* free pair of neutral sodium and tantalum atoms, lowest electronic state identified: scalar-relativistic r²SCAN HOMO level at 0.25 Å separation -4.83 eV, HOMO level at 0.3 Å separation -3.82 eV, HOMO level at 0.35 Å separation -3.73 eV, HOMO level at 0.4 Å separation -3.81 eV, HOMO level at 0.45 Å separation -3.88 eV, HOMO level at 0.5 Å separation -3.91 eV
* homonuclear pair of neutral zirconium atoms in isolation, lowest electronic state identified: scalar-relativistic r²SCAN HOMO level at 1.4 Å separation -3.81 eV, HOMO level at 1.5 Å separation -3.46 eV, HOMO level at 1.6 Å separation -3.04 eV, HOMO level at 1.8 Å separation -2.68 eV, HOMO level at 2 Å separation -3.43 eV, HOMO level at 2.2 Å separation -3.27 eV
* free pair of neutral tin and mercury atoms, lowest electronic state identified: scalar-relativistic r²SCAN HOMO level at 0.9 Å separation -6.93 eV, HOMO level at 1 Å separation -7.01 eV, HOMO level at 1.1 Å separation -6.12 eV, HOMO level at 1.2 Å separation -5.29 eV, HOMO level at 1.3 Å separation -5.28 eV, HOMO level at 1.4 Å separation -5.75 eV
* free pair of neutral aluminum and strontium atoms, lowest electronic state identified: scalar-relativistic r²SCAN HOMO level at 1.1 Å separation -2.89 eV, HOMO level at 1.2 Å separation -2.68 eV, HOMO level at 1.3 Å separation -2.70 eV, HOMO level at 1.4 Å separation -2.72 eV, HOMO level at 1.5 Å separation -2.72 eV, HOMO level at 1.6 Å separation -2.67 eV
* free pair of neutral hydrogen and silicon atoms, lowest electronic state identified: scalar-relativistic r²SCAN HOMO level at 0.25 Å separation -6.36 eV, HOMO level at 0.3 Å separation -6.33 eV, HOMO level at 0.35 Å separation -6.25 eV, HOMO level at 0.4 Å separation -6.14 eV, HOMO level at 0.45 Å separation -5.99 eV, HOMO level at 0.5 Å separation -5.84 eV
* an isolated pair of neutral Cs and Lu atoms, lowest electronic state found: scalar-relativistic r²SCAN HOMO level at 1.5 Å separation -3.00 eV, HOMO level at 1.6 Å separation -2.65 eV, HOMO level at 1.8 Å separation -2.69 eV, HOMO level at 2 Å separation -2.60 eV, HOMO level at 2.2 Å separation -2.54 eV, HOMO level at 2.4 Å separation -2.56 eV
* free pair of neutral lithium and rhodium atoms, lowest electronic state identified: scalar-relativistic r²SCAN HOMO level at 0.35 Å separation -5.52 eV, HOMO level at 0.4 Å separation -5.63 eV, HOMO level at 0.45 Å separation -5.78 eV, HOMO level at 0.5 Å separation -5.92 eV, HOMO level at 0.6 Å separation -6.13 eV, HOMO level at 0.7 Å separation -5.95 eV
* an isolated pair of neutral He and Ru atoms, lowest electronic state found: scalar-relativistic r²SCAN HOMO level at 0.07 Å separation -3.22 eV, HOMO level at 0.1 Å separation -3.02 eV, HOMO level at 0.125 Å separation -4.62 eV, HOMO level at 0.15 Å separation -4.66 eV, HOMO level at 0.2 Å separation -4.00 eV, HOMO level at 0.25 Å separation -4.74 eV